First-principles data

orthorhombic cadmium orthogermanate (Cd2GeO4) (Pbam); optPBE-vdW; direction-averaged hole mass mh (harmonic mean): 2.239 m_e
CsCl-type strontium sulphide, at 1.5 GPa; v2-sregTM; direction-averaged hole mass mh (harmonic mean): 0.443 m_e
tetragonal Ba2HgSe2F2 (P-4m2); r2SCAN; direction-averaged hole mass mh (harmonic mean): 0.751 m_e; G_Hill: 23.81 GPa; isotropic Young's modulus in the Voigt–Reuss–Hill (VRH) scheme: 61.43 GPa; second-order elastic constant C11: 92.16 GPa; second-order elastic constant C12: 24.74 GPa
monoclinic Ba2La2O5 (P2_1/c); LDA (remark: doubtful); direction-averaged hole mass mh (harmonic mean): 2.586 m_e
tetragonal Pb3GeS2SeTe (I4mm); SCAN+rVV10; direction-averaged hole mass mh (harmonic mean): 0.326 m_e
cubic thallium manganese trifluoride (TlMnF3) (Pm-3m); PBEsol (remark: doubtful); direction-averaged hole mass mh (harmonic mean): 2.877 m_e
fcc Ar (Fm-3m); r2SCAN+rVV10 (remark: doubtful); direction-averaged hole mass mh (harmonic mean): 2.311 m_e
HgMg2S2Se (R3m); EV93; direction-averaged hole mass mh (harmonic mean): 0.409 m_e
orthorhombic CaAu2SiSe4 (I222); optB88-vdW; direction-averaged hole mass mh (harmonic mean): 0.579 m_e
orthorhombic Mg2AlSbN4 (Pmn2_1), -0.75% uniaxial strain along [001]; r2SCAN; direction-averaged hole mass mh (harmonic mean): 1.454 m_e; E(ε) − E(0): 0.510 meV atom⁻¹; σ (uniaxial, tension positive): -1.600 GPa
monoclinic MgGa2Se2S2 (C2), on the lattice of MgAl2Se2S2; r2SCAN (remark: doubtful); direction-averaged hole mass mh (harmonic mean): 0.862 m_e
trigonal SrNiSeO6 (P312); revTPSS; direction-averaged hole mass mh (harmonic mean): 2.778 m_e
NbF5 (P4/n), at 6 GPa; r2SCAN+D3(BJ) (remark: doubtful); direction-averaged hole mass mh (harmonic mean): 4.654 m_e
MgAg2ZrSe4 (I-4), +3.6% biaxial strain in the (001) plane, other dimensions held; AM05; direction-averaged hole mass mh (harmonic mean): 1.146 m_e
monoclinic AlAsSe (P2_1/m); MS2; direction-averaged hole mass mh (harmonic mean): 0.845 m_e
triclinic C22H24S2 (P-1); SOGGA (remark: doubtful); direction-averaged hole mass mh (harmonic mean): 4.462 m_e
orthorhombic MoW3Te8 (Imm2), +1% biaxial strain in the (010) plane; LAK (remark: doubtful); direction-averaged hole mass mh (harmonic mean): 1.160 m_e
orthorhombic CFN (Pmmn); PBEsol+D3(BJ); direction-averaged hole mass mh (harmonic mean): 2.743 m_e
monoclinic InSbF6 (C2/m), -3% uniaxial strain along [100]; r2SCAN (remark: doubtful); direction-averaged hole mass mh (harmonic mean): 1.321 m_e
trigonal GeSi5 (P-3m1), -1% uniaxial strain along [0001]; PBEsol (remark: doubtful: the gap is so narrow that the bands may be inverted); direction-averaged hole mass mh (harmonic mean): 0.189 m_e
Ga5ScN6 (Pmm2); LDA; direction-averaged hole mass mh (harmonic mean): 0.495 m_e
monoclinic cesium uranyl tetrachloride (Cs2UO2Cl4) (C2/m), +2.25% biaxial strain in the (001) plane; r2SCAN (remark: doubtful); direction-averaged hole mass mh (harmonic mean): 5.730 m_e
C10H6O6 (C2/c), at 4.5 GPa; LDA; direction-averaged hole mass mh (harmonic mean): 1.724 m_e
orthorhombic CaGa2Se2Te2 (Cccm), +3.6% biaxial strain in the (001) plane; r2SCAN; direction-averaged hole mass mh (harmonic mean): 0.600 m_e; E(ε) − E(0): 17.95 meV atom⁻¹; ⟨σ∥⟩ (tension positive): 2.613 GPa